First-principles data

Q: What does DFT (r2SCAN) give for W (Im-3m) (in tension along [210], other stresses relaxed)?
A: The volume change (at 1% tensile strain) is 0.5 %, the volume change (at 2.5% tensile strain) is 1.1 %, the volume change (at 5% tensile strain) is 2.3 %, the volume change (at 7.5% tensile strain) is 3.4 %, the volume change (at 10% tensile strain) is 4.4 % and the volume change (at 12.5% tensile strain) is 5.2 %.

Q: What does transition-state theory on HSE06-D3(BJ)//r²SCAN+rVV10 give for the reaction O-H* + MoCl5 → O-MoCl4* + HCl at a full inhibitor layer of trichloro(propyl)silane (bound by Si(nPr)Cl3 + H* → SiC3H7Cl2* + HCl; 2.7 per nm²), less one molecule per cell, on amorphous Al2O3 with 7.2 OH/nm² (cell footprint 1.11 nm², gas pressure set to 10 Pa) (remark: not checked against measurements; one patch of a glass that a learned potential made; the slab has a lower form; with estimated vibrations)?
A: The log10 of the net rate per site in s⁻¹, ignoring competing reactions (250 °C) is 2.5, the log10 of the net rate per site in s⁻¹, ignoring competing reactions (400 °C) is 2.2 and the log10 of the net rate per site in s⁻¹, ignoring competing reactions (550 °C) is 1.6.

Q: What does HSE06//r²SCAN+rVV10 give for a single Cu adatom on 4H-SiC(0001), with one H on each top Si atom (remark: the same calculation in r2SCAN+rVV10 missed its lab check on barriers)?
A: The hopping diffusion barrier in the easiest direction is 0.018 eV.

Task: estimate the ωB97M-V//ωB97X-D3(BJ) result for GeClI⁺ formation from gaseous GeClI2⁺ by neutral loss of I (remark: not checked against measurements).
Answer: dissociation energy at 0 K 2.37 eV

Q: What does ωB97M-V/SMD//B3LYP-D4 give for Si–N bond cleavage by aqueous OH⁻ in the silicon nitride cluster model Si(OH)3-NHSi(OH)3 (extra explicit waters: 3, etchant: 1 M, mechanism: associative) (remark: this method missed its lab check)?
A: The Gibbs energy of the product complex relative to the separated reactants (25 °C) is -61.8 kJ/mol.

Q: What does PBE0-D3(BJ) give for gaseous [Zr(SMe)4]2?
A: The shortest Zr-S distance (centre to ligand) is 2.424 Å, the longest Zr-S distance (centre to ligand) is 2.832 Å, the intrinsic atomic orbital charge on the central Zr is 0.93 e, the Bader charge on the central Zr is 2.13 e and the distance between the two central atoms is 3.544 Å.

Task: estimate the ωB97M-V//ωB97X-D3(BJ) result for the gas-phase dissociative ionization e⁻ + HfCl2(NEtMe) → HfCl2 + NEtMe⁺ (rearranged) + 2 e⁻ (remark: not checked against measurements).
Answer: thermochemical threshold energy at 0 K 9.10 eV

Q: What does rev-vdW-DF2 give for HCOO on CO-precovered Rh(111) (9.9 CO/nm²) (A = 1.01 nm²)?
A: The net Bader charge on the adsorbate is -0.44 e, the work function change on adsorption is -0.44 eV and the highest harmonic wavenumber of the adsorbate is 2991 cm-1.

Q: What does LAK on r²SCAN geometries give for a Ga atom (bonded to 4 O; 3.57 Å from the defect) at interstitial H (charge -1; as a hydroxyl; nearest metals Ga at 2.4 Å, Zn at 2.5 Å, Ga at 3.1 Å, Ga at 3.6 Å and Zn at 3.6 Å) in low-density a-InGaZnO4 (ρ = 5.24 g/cm³) (remark: such values missed their lab check; a learned potential made the glass; it may ionize in a larger cell; metals trap two of the electrons, and in HSE06 such forms are almost never as stable as charge +1; includes a lasting rearrangement of the glass)?
A: The quadrupole coupling C_Q of ⁷¹Ga is 18.8 MHz.

Q: What does DFT (r2SCAN) give for a free-standing 0.46 nm thick (112) film of tetragonal titanium trialuminide (Al3Ti) (I4/mmm) (D022 structure, 2 atomic layers) (remark: not checked against measurements; magnetic here, unlike the bulk, perhaps spuriously)?
A: The excess energy over the bulk crystal (0 K) is 0.628 eV/atom and the excess energy per nominal surface area (0 K) is 1.47 J/m².

Task: estimate the RPBE//r²SCAN+rVV10 result for the reaction O-W(NtBu)2(NMe2)* + H2O → O-W(NtBu)2(OH)* + HNMe2 (co-reactant's ligand exchange; following O-H* + W(NtBu)2(NMe2)2 → O-W(NtBu)2(NMe2)* + HNMe2; the grafted W is bonded to one O of the surface) on α-cristobalite SiO2(101) with 4.9 single silanols per nm² (1.63 nm² cell) (remark: not checked against measurements).
Answer: adsorption energy before reaction (negative if bound) -0.29 eV, reaction energy (from the separated reactants to the separated products) -0.04 eV, reaction energy (from the separated reactants to the separated products, at the best site found) -0.41 eV, reaction energy (from the separated reactants to the adsorbed products, before desorption) -0.12 eV and desorption energy of the gaseous product 0.08 eV

Q: What does harmonic transition-state theory on RPBE//rev-vdW-DF2 give for the reaction RuO(dmbd)* → RuO* + dmbd* on Ru(10-15) (dmbd: 2,3-dimethylbutadiene)?
A: The log10 of the forward rate constant in s⁻¹ (200 °C) is 10.1, the log10 of the forward rate constant in s⁻¹ (300 °C) is 10.6, the log10 of the forward rate constant in s⁻¹ (400 °C) is 11.0 and the log10 of the backward rate constant in s⁻¹ (300 °C, per site at unit coverages) is 4.2.

Task: estimate the transition-state theory on rev-vdW-DF2//r²SCAN+rVV10 result for the reaction Ru(C6H6)(chd) → C12H13Ru* + H* (by C-H scission; Ru(C6H6)(chd) = (benzene)(1,3-cyclohexadiene)ruthenium) on W native oxide, modeled as a-WO3 with 4.1 OH/nm² (cell footprint 1.46 nm², gas pressure set to 10 Pa) (remark: this method missed its lab check on sticking probabilities; a lower path may exist; one patch of a glass that a learned potential made; the product can fall back, so it assumes a further step that takes 1 s; with estimated vibrations).
Answer: log10 of the net rate per site in s⁻¹, ignoring competing reactions (150 °C) -18.8, log10 of the net rate per site in s⁻¹, ignoring competing reactions (250 °C) -18.2, log10 of the net rate per site in s⁻¹, ignoring competing reactions (350 °C) -17.8 and log10 of the net rate per site in s⁻¹, ignoring competing reactions (450 °C) -17.4

Q: What does hybrid DFT (HSE06) give for O-deficient site (V_O) with added F close to the a-HfO2/a-InGaZnO4 interface (depth in a-InGaZnO4 = 0.8 Å, relative to interface 1) (remark: one site in one model; shallow levels aren't counted; includes a wider rearrangement of the stack)?
A: The stable charge across the gap of amorphous InGaZnO4 is 1 e.

Q: What does DD-PBE0 on HSE06 geometries give for Al at the Ti position (Al_Ti) in anatase titanium(IV) oxide (charge +1, spin 1, about Cs symmetry, nucleus: O with 3 Ti at 1.91 to 2.00 Å, 2.73 Å from the atom with the most spin, mean of 2 alike) (remark: a lower, rearranged state exists; the sign means little, as η is near 1)?
A: The quadrupole coupling eQVzz/h of ¹⁷O is -1.04 MHz.

Task: estimate the DD-PBE0 on HSE06 geometries result for Ga on Hf's site in HfZrO4 (Pc) (polar orthorhombic phase, Hf and Zr in alternate (001) planes, charge +1, spin 1, about C1 symmetry, nucleus: Zr with 7 O at 2.02 to 2.35 Å, 2.35 Å from the atom with the most spin) (remark: a lower, rearranged state exists).
Answer: quadrupole coupling eQVzz/h of ⁹¹Zr -42.9 MHz and net spin on the atom (in its Voronoi cell) -0.010 electrons

Q: What does r²SCAN+rVV10 give for a loss peak (mostly the N-H stretch of NH bonded to two Si) in the infrared difference spectrum (after less before, reacting groups only, field normal to the surface, 20 cm-1 line width) of the step N-HfCl3* + NH3 → N-HfCl2(NH2)* + HCl (earlier: HfCl4 binds at N-H and loses Cl as HCl) on (0001) surface of β-Si3N4 bearing 6.0 NH2 and 6.0 NH per square nanometer (simulation cell of 1.5 nm²) (remark: such values missed their lab check in r2SCAN+rVV10; the product may have lower forms)?
A: The harmonic wavenumber is 3492 cm-1.

Q: What does LAK give for hexagonal KAu4In6 (P-6m2) (r²SCAN geometry)?
A: The product ρλ of resistivity and mean free path (constant mean free path, along a) is 21.8 ×10⁻¹⁶ Ω m², the product ρλ of resistivity and mean free path (constant mean free path, along c) is 13.7 ×10⁻¹⁶ Ω m² and the product ρλ of resistivity and mean free path (constant mean free path, from the conductivity's mean over directions) is 18.2 ×10⁻¹⁶ Ω m².

Task: estimate the ωB97M-V//ωB97X-D3(BJ) result for gaseous BCl2(OSiMe3) (name: dichloro(trimethylsiloxy)borane) (remark: not checked against measurements).
Answer: vertical ionization energy 10.74 eV and adiabatic ionization energy 9.72 eV

Q: What does r²SCAN+rVV10//rev-vdW-DF2 give for SiI3N(CH3)2 adsorbed on Si-terminated ZrSi2(021) (axes c < a < b) (remark: the same calculation in rev-vdW-DF2 missed its lab check; some starts fell apart, so it may be short-lived)?
A: The adsorption energy (negative if bound) is -0.99 eV and the formation energy (against CH4(g), NH3(g), SiH4(g), HI(g) and H2(g)) is -1.51 eV.

Q: What does HSE06 on r²SCAN geometries give for a Zn atom (bonded to 4 O; 2.48 Å from the defect) at interstitial H (charge -1; as a hydroxyl; nearest metals Zn at 2.4 Å, Zn at 2.4 Å, Zn at 2.5 Å, Ga at 2.8 Å and In at 3.0 Å) in a-InGaZnO (In:Ga:Zn = 1:1:2) (remark: such values missed their lab check; a learned potential made the glass; it may ionize in a larger cell; metals trap two of the electrons, and in HSE06 such forms are almost never as stable as charge +1)?
A: The quadrupole coupling C_Q of ⁶⁷Zn is 9.2 MHz.

Task: estimate the transition-state theory on r²SCAN+rVV10 result for HfCl4 adsorbed on a full inhibitor layer of butanethiol (bound by BuSH → C4H9S* + ½ H2; 5.4 per nm²) on bare Pt(111) surface (cell footprint 1.67 nm², gas pressure set to 10 Pa) (remark: not checked against measurements; with estimated vibrations).
Answer: log10 of the equilibrium fractional coverage by the intact molecule, ignoring reactions (250 °C) -9.7

Q: What does CCSD(T)//ωB97X-D3(BJ) give for the gas-phase ion-pair formation e⁻ + Li(OAc) → Li⁺ + OAc⁻ + e⁻ (remark: not checked against measurements)?
A: The thermochemical threshold energy at 0 K is 7.40 eV.

Q: What does harmonic transition-state theory on RPBE//rev-vdW-DF2 give for the reaction Si2H6* + F* → SiH3SiH2* + HF* on Ru/Si-terminated CsCl-type RuSi(110) (remark: a bond is so stretched that an adsorbate may be little more than its pieces)?
A: The log10 of the backward rate constant in s⁻¹ (300 °C, per site at unit coverages) is 6.1.